TiVGeC (P6̄m2); r²SCAN; shortest V–C bond length 2.05 angstrom; shortest Ti–C bond length 2.11 angstrom; shortest V–Ge bond length 2.61 angstrom; shortest Ti–Ge bond length 2.72 angstrom
Ba₃Dy₂O₅Cl₂ (I4/mmm); r²SCAN (remark: 4f levels left out); bandgap pressure coefficient αP -18.8 meV/GPa; calculated band gap volume deformation potential 1.33 eV; calculated V(∂Eg^dir/∂V) 1.27 eV; K 70.5 GPa
Sc₅Mn (C2/m); r²SCAN; volume 23.1 Å^3/atom
Ba₃As₂P₄O₁₆ (C2/c); HSE; calculated Eg 6.17 eV
Sr2GaGe (Amm2); r²SCAN; reflectivity at 450 nm 45 %; reflectivity at 550 nm 42 %; reflectivity at 633 nm 46 %; reflectivity at 650 nm 45 %
Bi₂TiO₅ (Pnma); r²SCAN; n(O 2p) per atom summed over filled states 5.0; occupied O 2p band center relative to the valence band maximum -2.62 eV
Ba₄Fe₃Se₁₀ (P2₁/c); HSE; calculated direct gap Eg^dir 1.41 eV
Sm-type Tm; r²SCAN; position of the reflectivity dip 530 nm; minimum reflectance of the dip 51 %
Li₃Au₃In₂ (R3m); r²SCAN; mean atoms-in-molecules (AIM) charge on Li 0.87 e; mean atoms-in-molecules (AIM) charge on Au -1.11 e; mean atoms-in-molecules (AIM) charge on In 0.37 e
Ca₈P₅ (Amm2); r2SCAN+rVV10; bare plasma frequency ωpl 0.93 eV; vF,rms 1.67 ×10⁵ m/s; λ × ρ0 101 ×10⁻¹⁶ Ω m²; ωp,min 0.44 eV; highest plasma frequency ωp in any direction 1.28 eV; resistivity × MFP along the best axis 54.9 ×10⁻¹⁶ Ω m²
C₇H₅Cl₂N₃ (P1̄); r2SCAN+rVV10; shortest H–N bond length 1.02 angstrom; shortest C–H bond length 1.07 angstrom; first-neighbor distance r(C–C) 1.20 angstrom; shortest C–N bond length 1.31 angstrom; shortest C–Cl bond length 1.73 angstrom
TmIrSn (P6̄2m), 193Ir Mössbauer parameters; r²SCAN; ⟨δ⟩ relative to Ir metal 0.69 mm/s
CsIBr₄ (C2/c); r2SCAN+rVV10; enthalpy of formation -0.78 eV per atom
MgZnV₂O₆ (Cm); r2SCAN+U; bandgap pressure coefficient αP -7.1 meV/GPa; calculated band gap volume deformation potential 0.66 eV; calculated V(∂Eg^dir/∂V) 0.18 eV; d ln M/d ln V 0.17; K 92.4 GPa
TbMoO₄Cl (C2/m); r²SCAN; enthalpy of formation -2.75 eV per atom
C₁₆H₁₆ClNO₂S₂ (Pc); r2SCAN+rVV10; enthalpy of formation -0.14 eV per atom
AgBiP₂Se₆ (R3̄); r2SCAN shifted to the HSE06 gap+SOC; long-wavelength refractive index 3.17; optical permittivity ε_opt 10.1; 589 nm refractive index 4.07; birefringence in the long-wavelength limit 0.454; Δn(589 nm) 0.987; E_onset (direct absorption, α = 1/μm) 1.70 eV
Mg₃MnNi₂ (Fd3̄m); r²SCAN; mean atoms-in-molecules (AIM) charge on Mg 1.41 e; mean atoms-in-molecules (AIM) charge on Mn -0.10 e; mean atoms-in-molecules (AIM) charge on Ni -2.06 e
CoGa₃ (Cmcm); r²SCAN; mean Bader atomic volume of cobalt 13.3 Å^3; mean Bader atomic volume of gallium 14.6 Å^3
MgZrTi (Cmcm); r²SCAN; enthalpy of formation 0.04 eV per atom
CaMgPt₄ (F4̄3m); r²SCAN; volume 17.9 Å^3/atom
Ba₃In₃Ga₈ (Immm); r²SCAN; absorptive part of the interband relative permittivity at 0.5 eV 99; absorptive part of the interband relative permittivity at 0.75 eV 63; absorptive part of the interband relative permittivity at 1 eV 45; absorptive part of the interband relative permittivity at 1.25 eV 33; absorptive part of the interband relative permittivity at 1.5 eV 28; absorptive part of the interband relative permittivity at 2 eV 23
C2H5CdN3O5S (P-1); r2SCAN+rVV10; mean atoms-in-molecules (AIM) charge on Cd 1.41 e; mean atoms-in-molecules (AIM) charge on C 1.10 e; mean atoms-in-molecules (AIM) charge on O -1.38 e; mean atoms-in-molecules (AIM) charge on N -0.99 e; mean atoms-in-molecules (AIM) charge on H 0.44 e; mean atoms-in-molecules (AIM) charge on S 4.07 e
BaAuIn₂Si (I4mm); r²SCAN; mean ε2 over 800–2500 nm (interband only, no Drude term) 17